Simulation summary

crystal, space group, method, ΔE_RPA relative to the competing phase mixture [meV/atom]
tetragonal PdTbSb2, P4/nmm, the RPA on the rivals' mixture (on r2SCAN's orbitals), 47
tetragonal Ga2SiTe, I-42d, the RPA on the rivals' mixture (on r2SCAN's orbitals), 22